compound & symmetry & case & method & remark & result \\
\hline
wurtzite BeO & - & O vacancy, spin magnetic moments of 1 and 0 μB in charge states +1 and 0, respectively & hybrid DFT (HSE06) & such barriers missed their lab check, and real ones can be far lower & classical activation energy for electron capture at charge +1, from the CC diagram 2.09 eV; Marcus-theory energy barrier to electron capture, initial charge +1 1.75 eV; classical barrier to hole trapping by the defect in charge state 0, from configuration-coordinate curves 0.68 eV; Marcus barrier for hole capture in charge state 0 0.66 eV \\
bixbyite In2O3 & No. 206 & Zn-vacancy pair (Zn_In–V_In), In sites with 6 O ligands, mean bond length 2.18 Å, and 6 O ligands, mean bond length 2.19 Å, net spin moment 0 μB when the charge is -2 and 1 μB when it is -3, metastable geometry at charge -2 & HISS & one charge is never the lowest (negative U); a lower electronic state was found; the pair isn't bound at some charges; one vibration describes it poorly; such barriers missed their lab check, and real ones can be far lower & classical activation energy for electron capture at charge -2, from the CC diagram 1.25 eV \\
InGaZnO4 & P2/m & N on O's site next to Si on Ga's site, with its cations ordered, on the O site with 2 Ga + 2 Zn neighbours at a mean 2.03 Å, net spin 0 μB at charge +2 and 1 μB at charge +1, in a metastable form at charge +2 & DFT (r2SCAN) & one charge would lose its carrier to a band; one vibration describes it poorly; such barriers missed their lab check, and real ones can be far lower & classical activation energy for electron capture at charge +2, from the CC diagram 0.07 eV; classical barrier to hole trapping by the defect in charge state +1, from configuration-coordinate curves 1.19 eV \\
rutile (TiO2) & - & Ru substituting for Ti, spin magnetic moments of 2 and 3 μB in charge states +2 and +1, respectively & hybrid DFT (HSE06) & depends on the cell's size; the host also self-traps holes; such barriers missed their lab check, and real ones can be far lower & classical barrier to hole trapping by the defect in charge state +1, from configuration-coordinate curves 0.03 eV; Marcus barrier for hole capture in charge state +1 0.04 eV \\
rhombohedral LaAlO3 & R-3c & Fe on Al's site, net spin 4 μB at charge +1 and 5 μB at charge 0 & HISS & the carrier changes its orbital on the way; from an extrapolated curve; such barriers missed their lab check, and real ones can be far lower & classical barrier to hole trapping by the defect in charge state 0, from configuration-coordinate curves 0.00 eV \\
ferroelectric orthorhombic HfO2 & - & Sc substituting for Hf, spin magnetic moments of 1 and 0 μB in charge states 0 and -1, respectively & hybrid DFT (HSE06) & the same atoms are lower as another defect; from an extrapolated curve; such barriers missed their lab check, and real ones can be far lower & classical barrier to hole trapping by the defect in charge state -1, from configuration-coordinate curves 0.03 eV; Marcus barrier for hole capture in charge state -1 0.04 eV \\
diamond cubic Si & No. 227 & Au-Te pair (Au_Si–Te_Si), spin magnetic moments of 1 and 0 μB in charge states 0 and -1, respectively & DFT (r2SCAN) & such barriers missed their lab check, and real ones can be far lower & classical activation energy for electron capture at charge 0, from the CC diagram 0.01 eV \\
β-Ga2O3 & C2/m & Ti on Ga's site, on the Ga site with 6 O neighbours at a mean 2.00 Å, net spin 0 μB at charge +1 and 1 μB at charge 0 & hybrid DFT (HSE06) & the host also self-traps holes; such barriers missed their lab check, and real ones can be far lower & classical barrier to hole trapping by the defect in charge state 0, from configuration-coordinate curves 1.63 eV; Marcus barrier for hole capture in charge state 0 1.39 eV \\